compound	case	functional	remark	integrated s spin density within the atom's PAW sphere [electrons]	p-orbital spin population in the atom's PAW sphere [electrons]	d spin density integrated over the atom's PAW sphere [electrons]
low-density non-crystalline InGaZnO4 (mass density 5.53 g/cm³)	Zn atom (neighbours O at 1.82, 1.93 and 2.02 Å; nearest metal Zn at 2.54 Å; 3.91 Å from the defect) at an O vacancy holding one H (charge 0; as H on metal; the missing O was bonded to 3 In and 1 Ga; nearest metals Ga at 1.9 Å, In at 2.6 Å, In at 2.6 Å, In at 3.2 Å and Ga at 3.2 Å)	HSE06 on r²SCAN geometries	a learned potential made the glass; this form is never the stable one in HSE06	0.028	0.053	0.022